Simulation summary

- adsorbate-free Mo(110), band of the symmetric Mo-C stretch of CH2 bonded to C and three Mo (mixed with the skeletal bend at CH2 bonded to C and three Mo; skeletal bend at Mo bonded to C and 10 Mo; one mode per cell) at the reacting site before the step Et* → CH2=CH2* + H* (earlier: Et is adsorbed alone), in-plane cell area of 1.1 nm²: r2SCAN+rVV10 (remark: such values missed their lab check in r2SCAN+rVV10) vibrational frequency in the harmonic approximation 440 cm⁻¹, harmonic frequency with H replaced by D 409 cm⁻¹
- α-cristobalite SiO2(101) with 4.9 single silanols per nm², band of the Si-O stretch of OH bonded to Si (mixed with the bend of OH bonded to Si; motion of the slab's own bonds; 10 modes per cell) at the reacting site before the step O-H* + HfCp2Cl2 → O-Hf(C5H5)2Cl* + HCl, 1.6 nm² cell: rev-vdW-DF2 (remark: such values missed their lab check in r2SCAN+rVV10) intensity-weighted band center in the harmonic approximation 902 cm⁻¹